## adsorbate-free Rh (111) facet, surface Rh atom (bonded to H and 9 Rh, and to C of the adsorbate; 0.1 Å above the adsorbate-free surface's top heavy atom) beside reacted ZnEt2 (split into C2H5Zn (on Rh) and C2H5 (on Rh)), at a coverage of 1.01/nm²
PBEsol ΔSCF on r2SCAN+rVV10 geometries results
remark: its lab check passed, but had no case like this; other products may be lower
Rh 3d5/2 XPS peak position on a Fermi-referenced binding-energy scale calibrated with one measured line: 306.99 eV
Rh 3d5/2 core-level shift with respect to the substrate line: -0.23 eV